DFT results

* α-cristobalite SiO₂(101) surface with 4.9 single silanol groups per nm², band of the Si-O stretch of O bonded to Hf and Si (mixed with the Hf-O stretch of O bonded to Hf and Si; one mode per cell) at the reacting site before the step O-HfCl3* + HCOOH → O-HfCl2(O2CH)* + HCl (earlier: HfCl4 binds at O-H and loses Cl as HCl), cell area 1.6 nm²: GGA-PBEsol (remark: not checked against measurements) I_IR per cell (E ⊥ surface) 370 km/mol
* monoclinic hafnium oxide, strontium incorporated on the hafnium sublattice paired with niobium incorporated on the hafnium sublattice (SrHf–NbHf), charge -2, spin 1/2, about C1 symmetry, nucleus: Hf with 7 O at 2.04 to 2.25 Å, 3.55 Å from the atom with the most spin: HSE site spin magnetisation (Voronoi-cell integration) 0.001 electrons, N_d↑ − N_d↓ in the atom's PAW sphere 0.001 electrons
* interstitial H in amorphous In-Ga-Zn-O with an In:Ga:Zn atomic ratio of 2:1:1, N = 171 atoms, sample 6: HSE06 + transition-state theory with r²SCAN prefactors (remark: a learned potential made the glass; the activation energy is too high, to judge by measurements) log10 of the diffusion prefactor in cm²/s (charge +1, 100 to 400 °C) -1.8
* NbN [P-6m2], interstitial Cl, Cl takes a site of N and pushes that atom out, under 1 bar of Cl2, if no compound forms: r²SCAN+rVV10 on rescaled r²SCAN geometries (remark: not checked against measurements; the small cell strains the interstitial, raising its energy) common logarithm of the equilibrium Cl-to-host atom ratio in solid solution at 100 °C -112.8, common logarithm of the equilibrium Cl-to-host atom ratio in solid solution at 400 °C -64.6, common logarithm of the equilibrium Cl-to-host atom ratio in solid solution at 800 °C -42.2